Within DFT-HSE06, Zn3NiO4 (Cmmm) (remark: not the ground state) is found to have a mass per unit volume of 6.891 g/cc, a mean nearest-neighbour distance of 2.119 Å, a cell parameter a of 6.011 Å, a unit cell dimension b of 8.501 Å, a c of 3.007 Å and an average nearest-neighbor distance around Zn (CN = 6) of 2.130 Å.
Within DFT-r2SCAN, NiPd5InSn (Amm2) is found to have a mass per unit volume of 11.00 g/cc, a mean nearest-neighbour distance of 2.755 Å, a cell parameter a of 4.521 Å, a unit cell dimension b of 5.648 Å, a c of 9.750 Å and an average nearest-neighbor distance around Ni (CN = 12) of 2.793 Å.
Within DFT-r2SCAN, Zr8In4AlGa3 (I4/mmm) is found to have a mass per unit volume of 7.267 g/cc, a mean nearest-neighbour distance of 2.963 Å, a cell parameter a of 6.152 Å, a c of 17.21 Å, an average nearest-neighbor distance around Al (CN = 12) of 2.980 Å and an average nearest-neighbor distance around Ga (CN = 12) of 2.977 Å.
Within DFT-HSE06, SiCN2 (Pmn2_1) is found to have a mass per unit volume of 3.195 g/cc, a mean nearest-neighbour distance of 1.530 Å, a cell parameter a of 2.621 Å, a unit cell dimension b of 4.415 Å, a c of 6.118 Å and an average nearest-neighbor distance around C (CN = 4) of 1.614 Å.
CaMg2Hg3O6 (C2/m) was studied in DFT-PBEsol, where its mass per unit volume equals 7.550 g/cc, its mean nearest-neighbour distance equals 2.023 Å, its cell parameter a equals 5.744 Å, its unit cell dimension b equals 9.961 Å, its c equals 6.331 Å and its lattice parameter β (conventional cell) equals 107.3 deg.
Within DFT-r2SCAN, Li4Ge2S5O (Cm) is found to have a mass per unit volume of 2.671 g/cc, a mean nearest-neighbour distance of 2.145 Å, a cell parameter a of 6.414 Å, a unit cell dimension b of 11.52 Å, a c of 6.402 Å and a lattice parameter β (conventional cell) of 113.4 deg.
Within DFT-HSE06, HgZnSTe (Cm) is found to have a mass per unit volume of 6.494 g/cc, a mean nearest-neighbour distance of 2.525 Å, a cell parameter a of 15.57 Å, a unit cell dimension b of 4.265 Å, a c of 7.361 Å and a lattice parameter β (conventional cell) of 117.0 deg.
Within DFT-r2SCAN, Ba3Mg3CdAu4 (Cm) is found to have a mass per unit volume of 7.724 g/cc, a mean nearest-neighbour distance of 2.977 Å, a cell parameter a of 17.79 Å, a unit cell dimension b of 4.491 Å, a c of 8.440 Å and a lattice parameter β (conventional cell) of 118.0 deg.
Within HSE06+D3, Al2SeSCl2 (Pm) is found to have a mass per unit volume of 2.579 g/cc, a mean nearest-neighbour distance of 2.171 Å, an average nearest-neighbor distance around S (CN = 3) of 2.309 Å and an average nearest-neighbor distance around Se (CN = 3) of 2.421 Å.
Within DFT-PBEsol, Cr3Fe2Al6 (Immm) is found to have a mass per unit volume of 4.726 g/cc, a mean nearest-neighbour distance of 2.510 Å, a cell parameter a of 4.188 Å, a unit cell dimension b of 5.733 Å, a c of 12.57 Å and an average nearest-neighbor distance around Fe (CN = 8) of 2.553 Å.
Mg2ZnHgSi4As8 (Pm) was studied in DFT-PBEsol, where its mass per unit volume equals 4.578 g/cc, its mean nearest-neighbour distance equals 2.388 Å, its cell parameter a equals 6.886 Å, its unit cell dimension b equals 8.109 Å, its c equals 7.003 Å and its lattice parameter β (conventional cell) equals 107.8 deg.
Within DFT-HSE06, Rb6TaNbSe6Te2 (Cm) is found to have a mass per unit volume of 4.027 g/cc, a mean nearest-neighbour distance of 2.818 Å, a cell parameter a of 13.13 Å, a unit cell dimension b of 10.85 Å, a c of 8.772 Å and a lattice parameter β (conventional cell) of 90.03 deg.